{"formula": "a Si dangling bond (backed by one Ge, one O and one Si) near the interface of HfO2/SiO2 on Si0.5Ge0.5(001) strained to Si", "case": "0.4 Å into the Si0.5Ge0.5 from interface 4, the lower (001) face of Si0.5Ge0.5 against SiO2, total charge 0, reaction: among the atoms of Si• + HF, a step that breaks Hf-F and forms Si-F", "xc": "LC-ωPBE", "remark": "one path at one site in one model; the products have a lower arrangement; not checked against measurements", "energy of the final state relative to the neutral dangling bond alone and HF in the gas [eV]": -1.13}
{"formula": "C adatom dangling bond above a second-layer C, backed by three Si, near the SiO2/4H-SiC interface on the polar faces", "case": "0.5 Å into the amorphous SiO2 from interface 1, the Si face, (0001), of 4H-SiC against SiO2, total charge 0, reaction: C• + HF → C-F + H", "xc": "r²SCAN+rVV10", "remark": "one path at one site in one model; the released atom ends up bonded, not free; an end point may not be fully relaxed; not checked against measurements", "energy of the final state relative to the neutral dangling bond alone and HF in the gas [eV]": -0.86}
{"formula": "threefold-coordinated Si atom bonded to one Ge, one O and one Si near the interface of SiO2 with Si0.5Ge0.5(001) pseudomorphically strained to Si", "case": "0.7 Å into the Si0.5Ge0.5 from interface 2, total charge 0, reaction: Si• + HF → Si-F + H", "xc": "r2SCAN", "remark": "one path at one site in one model; the released atom ends up bonded, not free; an end point may not be fully relaxed; the path dips below its end; not checked against measurements", "energy of the final state relative to the neutral dangling bond alone and HF in the gas [eV]": -0.76}